{"formula": "InSbSe3", "case": "two-dimensional crystal", "xc": "HSEsol", "conduction band minimum below the vacuum level [eV]": 4.74}
{"formula": "Ta2S3", "case": "(110) thin film, thickness of about 11 Å, with substitution of the outermost Ta by V", "xc": "HSE", "conduction band minimum below the vacuum level [eV]": 3.31}